Calculated properties

Q: What does DFT (r2SCAN) give for Y(HCO<sub>2</sub>)<sub>3</sub> (yttrium triformate) [R3m]?
A: The maximum thickness-shear electromechanical coupling coefficient k² is 3.2 %, the maximum effective transverse piezoelectric coefficient e<sub>31</sub>,f is 0.37 C m⁻² and the (e<sub>31</sub>,f²/ε)_max is 1.9 GPa.

Task: estimate the r2SCAN+rVV10 and r2SCAN result for GaAgSiSe<sub>4</sub> [I-4].
Answer: maximum thickness-shear electromechanical coupling coefficient k² 1.3 %, maximum effective transverse piezoelectric coefficient e<sub>31</sub>,f 0.18 C m⁻² and (e<sub>31</sub>,f²/ε)_max 0.4 GPa

Q: What does r2SCAN+U and HSE06 give for Sr8V6O19 [C2]?
A: The maximum thickness-shear electromechanical coupling coefficient k² is 0.2 %, the maximum effective transverse piezoelectric coefficient e<sub>31</sub>,f is 0.10 C m⁻² and the (e<sub>31</sub>,f²/ε)_max is 0.04 GPa.

Task: estimate the DFT (r2SCAN) result for Ag<sub>3</sub>PSe<sub>4</sub> [Pmn2<sub>1</sub>].
Answer: maximum thickness-shear electromechanical coupling coefficient k² 3.8 %, maximum effective transverse piezoelectric coefficient e<sub>31</sub>,f 0.39 C m⁻² and (e<sub>31</sub>,f²/ε)_max 1.4 GPa

Q: What does DFT (r2SCAN) give for AgInGeS4 [I-4, #82]?
A: The maximum thickness-shear electromechanical coupling coefficient k² is 2.9 %, the maximum effective transverse piezoelectric coefficient e<sub>31</sub>,f is 0.25 C m⁻² and the (e<sub>31</sub>,f²/ε)_max is 0.81 GPa.

Q: What does DFT (r2SCAN) give for Pd<sub>4</sub>Ti<sub>3</sub>Sb<sub>4</sub> [I-42m]?
A: The maximum thickness-shear electromechanical coupling coefficient k² is 0.2 %, the maximum effective transverse piezoelectric coefficient e<sub>31</sub>,f is 0.18 C m⁻² and the (e<sub>31</sub>,f²/ε)_max is 0.15 GPa.

Q: What does DFT (r2SCAN) give for CsCaCO<sub>3</sub>F [P-62m]?
A: The maximum thickness-shear electromechanical coupling coefficient k² is 0.0 %, the maximum effective transverse piezoelectric coefficient e<sub>31</sub>,f is 0.01 C m⁻² and the (e<sub>31</sub>,f²/ε)_max is 0 GPa.

Task: estimate the DFT (r2SCAN) result for ZnS (zinc(II) sulfide) [P3m1].
Answer: maximum thickness-shear electromechanical coupling coefficient k² 0.4 %, maximum effective transverse piezoelectric coefficient e<sub>31</sub>,f 0.15 C m⁻² and (e<sub>31</sub>,f²/ε)_max 0.28 GPa

Q: What does DFT (r2SCAN) give for ordered LiTa<sub>0.5</sub>Nb<sub>0.5</sub>O<sub>3</sub> [P4mm]?
A: The maximum thickness-shear electromechanical coupling coefficient k² is 11.6 %, the maximum effective transverse piezoelectric coefficient e<sub>31</sub>,f is 1.20 C m⁻² and the (e<sub>31</sub>,f²/ε)_max is 9.1 GPa.

Task: estimate the r2SCAN+rVV10 and r2SCAN result for BeZnTe<sub>2</sub> [Pmc2<sub>1</sub>].
Answer: maximum thickness-shear electromechanical coupling coefficient k² 0.2 %, maximum effective transverse piezoelectric coefficient e<sub>31</sub>,f 0.08 C m⁻² and (e<sub>31</sub>,f²/ε)_max 0.08 GPa

Task: estimate the r2SCAN+U and HSE06 result for K2Zn4Mn2Si4O15 [Imm2].
Answer: maximum thickness-shear electromechanical coupling coefficient k² 0.2 %, maximum effective transverse piezoelectric coefficient e<sub>31</sub>,f 0.16 C m⁻² and (e<sub>31</sub>,f²/ε)_max 0.43 GPa

Q: What does DFT (r2SCAN) give for Zn3SeS2 [Cc]?
A: The maximum thickness-shear electromechanical coupling coefficient k² is 0.2 %, the maximum effective transverse piezoelectric coefficient e<sub>31</sub>,f is 0.08 C m⁻² and the (e<sub>31</sub>,f²/ε)_max is 0.1 GPa.

Task: estimate the r2SCAN+rVV10 and r2SCAN result for Cd<sub>3</sub>TeS<sub>2</sub> [Fdd2].
Answer: maximum thickness-shear electromechanical coupling coefficient k² 3.0 %, maximum effective transverse piezoelectric coefficient e<sub>31</sub>,f 0.27 C m⁻² and (e<sub>31</sub>,f²/ε)_max 0.86 GPa

Task: estimate the DFT (r2SCAN) result for PtFeHf<sub>2</sub>Sb<sub>2</sub> [I-42d].
Answer: maximum thickness-shear electromechanical coupling coefficient k² 0.9 %, maximum effective transverse piezoelectric coefficient e<sub>31</sub>,f 0.58 C m⁻² and (e<sub>31</sub>,f²/ε)_max 1.4 GPa

Task: estimate the r2SCAN+rVV10 and r2SCAN result for ordered InAs<sub>0.25</sub>P<sub>0.75</sub> [Amm2].
Answer: maximum thickness-shear electromechanical coupling coefficient k² 0.0 %, maximum effective transverse piezoelectric coefficient e<sub>31</sub>,f 0.01 C m⁻² and (e<sub>31</sub>,f²/ε)_max 0 GPa

Q: What does DFT (r2SCAN) give for stillwellite-type PrGeBO5 [P31]?
A: The maximum thickness-shear electromechanical coupling coefficient k² is 1.4 %, the maximum effective transverse piezoelectric coefficient e<sub>31</sub>,f is 0.44 C m⁻² and the (e<sub>31</sub>,f²/ε)_max is 2.1 GPa.